DFT results

isolated slab with 3 metal-atom layers built from bulk ferroelectric Pca21 ZrO₂ in the (111) orientation, polar axis c, with 4 × (O replaced by 2 F) on each face per 46 Å² cell by PBEsol on r2SCAN+rVV10 geometries (remark: not checked against measurements; it may have no barrier to the lower form; only metastable) => vacuum level at the polarization's positive face minus that at its negative face -0.47 eV
isolated slab with 12 metal-atom layers built from bulk ferroelectric Pca21 Hf₀.₅Zr₀.₅O₂ in the (101) orientation, polar axis c, Hf and Zr in alternate planes, with 3 H2O taken up on each face and 1 × (H⁺ taken off on the positive face and H⁺ added on the negative face) per 37 Å² cell by PBEsol on r2SCAN+rVV10 geometries (remark: not checked against measurements; some molecules are loosely bound and turn easily; sensitive to the arrangement of H) => vacuum level at the polarization's positive face minus that at its negative face -0.23 eV
a free-standing (111) film of 5 cation layers cut from polar orthorhombic (Pca21) HfO2, polar axis c, in-plane lattice relaxed, with areas as cut, with 1 × (OH⁻ added on the positive face and H⁺ added on the negative face) per 45 Å² cell by r2SCAN on r2SCAN+rVV10 geometries (remark: not checked against measurements; sensitive to the arrangement of H) => vacuum level at the polarization's positive face minus that at its negative face 0.04 eV